Simulation summary

compound	symmetry	system	method	remark	result
Ru(0001), with a quarter layer of O in hcp hollows (2×2)	-	band of the antisymmetric C-H stretch of CH3 bonded to Pt (4 modes per cell) at the reacting site after the step Pt(MeCp)Me3 → Pt(MeCp)Me2* + Me*, slab model with a cell area of 1.0 nm²	r²SCAN+rVV10	not checked against measurements; the product may have lower forms	I<sub>IR</sub> per cell (E ⊥ surface) 9.6 km/mol
TS for ligand exchange between W(CH<sub>3</sub>)<sub>6</sub> and SiH<sub>3</sub>N(CH<sub>3</sub>)<sub>2</sub> in the gas phase giving W(N(CH<sub>3</sub>)<sub>2</sub>)(CH<sub>3</sub>)<sub>5</sub> + SiH<sub>3</sub>CH<sub>3</sub>	-	on the singlet surface	ωB97X-D3(BJ)	-	imaginary frequency magnitude 293 1/cm; bond length d_W–Si of the additional bond between the two reacting species 3.01 angstrom; Mayer bond index of the additional W–Si bond joining the two reactants 0.18; bond length d_W–H of the additional bond between the two reacting species 2.98 angstrom; Mayer bond index of the additional W–H bond joining the two reactants 0.14; Hirshfeld charge of the first reactant fragment 0.00 e
wurtzite aluminum nitride	P6<sub>3</sub>mc, no. 186	Ca at the Al position next to Zr at the Al position (CaAl–ZrAl), most stable geometry for each charge state	HSE	not checked against measurements	relaxation volume at charge +1, Fermi level at the top of the valence band 20.0 Å^3; relaxation volume for q = +1, E<sub>F</sub> at the CBM 27.0 Å^3; dΔE_f/dε for (001) in-plane biaxial strain (positive in tension), q = +1, ε<sub>F</sub> = 0 at the VBM -410 meV/%; strain derivative of the defect formation energy for uniaxial stress along [100] (tensile strain positive), charge state +1, E<sub>F</sub> at the VBM, minimum over defect orientations -163 meV/%; maximum strain derivative of the defect formation energy over orientations, uniaxial tension along [100], charge state +1, Fermi level at the VBM -135 meV/%
HfN (hafnium nitride)	Fm-3m, no. 225	bound P–vacancy pair, with the vacancy on the Hf site,, P in 1-fold N coordination	r²SCAN	not checked against measurements; the small cell strains the interstitial, raising its energy	interstitial P–vacancy binding energy without zero-point correction (positive = attractive) 2.41 eV; ZPE-corrected binding energy of interstitial phosphorus to the vacancy (positive for attraction) 2.44 eV